formula  symmetry  case  functional  remark  result
HfGe₅N₄O₆  Cm  -  PBE  doubtful  hole effective mass (harmonic mean over directions) 1.272 mₑ
GeSb₂Se₄  R3m  -  rev-vdW-DF2  doubtful: the gap is so narrow that the bands may be inverted  hole effective mass (harmonic mean over directions) 0.145 mₑ
In₃Se₂S  Cm  two-dimensional crystal, 2-layer stack  vdW-DF2  -  hole effective mass (harmonic mean over directions) 2.805 mₑ
GeBiSbTe₄  R3m  -  r2SCAN+rVV10  -  hole effective mass (harmonic mean over directions) 0.059 mₑ
Janus SnSSe  -  two-dimensional crystal, 1 monolayer  PBE+D3(BJ)  -  hole effective mass (harmonic mean over directions) 0.351 mₑ
SnGe₃S₂Se₂  Pm  -  optB88-vdW  -  hole effective mass (harmonic mean over directions) 0.572 mₑ
Li₆SbAs  Amm2  -  AM05  -  hole effective mass (harmonic mean over directions) 0.445 mₑ; mixing enthalpy with respect to P63/mmc Li₃Sb and P63/mmc Li₃As 10.30 meV per atom
Mo₂S₃Se  Cm  -  GLLB-SC  -  hole effective mass (harmonic mean over directions) 0.830 mₑ
TaNbO5  P-1  -  r²SCAN  -  hole effective mass (harmonic mean over directions) 3.923 mₑ
Co₂TiSnO₆ (cobalt titanium tin oxide)  R3  -  r2SCAN+rVV10  doubtful  hole effective mass (harmonic mean over directions) 5.818 mₑ
Cd₂Bi₂O₄BrCl  Pm  -  r2SCAN+D3(BJ)-ATM  -  hole effective mass (harmonic mean over directions) 1.954 mₑ; mixing enthalpy with respect to P21/m CdBiO₂Cl and P21/m CdBiO₂Br 1.657 meV per atom
Ge₄SnSiN₈  I4̄  -  RPBE  doubtful  hole effective mass (harmonic mean over directions) 1.536 mₑ
Sr2ZrSnO6  I4/m  -  PBE  doubtful  hole effective mass (harmonic mean over directions) 2.381 mₑ
Ge3SnSi2N8  Pm  -  PBEsol  doubtful  hole effective mass (harmonic mean over directions) 1.775 mₑ
Al₅P₄As  I4̄  -  PBE  -  hole effective mass (harmonic mean over directions) 0.326 mₑ; arithmetic mean of the Voigt and Reuss shear moduli 45.33 GPa; modulus of elasticity (Hill average) 114.3 GPa; C11 130.8 GPa; C12 49.00 GPa
HfPtS₄ (hafnium platinum sulfide)  P2/m  two-dimensional crystal, 2-layer stack  optB88-vdW  doubtful: the cells may differ in a second way, such as a distortion that only some of them made, so their differences needn't come from the stated change  hole effective mass (harmonic mean over directions) 0.580 mₑ
Zr2SeS3  -  sheet  PBE  -  hole effective mass (harmonic mean over directions) 0.235 mₑ
Mg₂CdZn₃O₆ (magnesium cadmium zinc oxide)  Cm  -  r2SCAN+D3(BJ)-ATM  doubtful  hole effective mass (harmonic mean over directions) 0.724 mₑ
Bi₄I₃Br  Cm  -  PBE+D3(BJ)  -  hole effective mass (harmonic mean over directions) 0.508 mₑ; highest Γ-point phonon frequency of the simulation cell 134.3 1/cm; mixing enthalpy with respect to C2/m BiI and C2/m BiBr 3.631 meV per atom
CsAuI₂Cl  I4/mmm  -  PBE  -  hole effective mass (harmonic mean over directions) 0.221 mₑ
Zn₃CdHg₂S₆ (zinc cadmium mercury sulfide)  P1  -  r²SCAN  -  hole effective mass (harmonic mean over directions) 0.353 mₑ; mixing enthalpy with respect to Cm ZnHgS₂ and Cm ZnCdS₂ -0.180 meV per atom
Sn₂SSe₃  Cm  -  PBE+D3(BJ)  -  hole effective mass (harmonic mean over directions) 0.641 mₑ
Zn₄S₃Se  Pmm2  -  r²SCAN  doubtful  hole effective mass (harmonic mean over directions) 0.384 mₑ
In₄TeSeS₂  Cm  -  r2SCAN+D3(BJ)  -  hole effective mass (harmonic mean over directions) 0.313 mₑ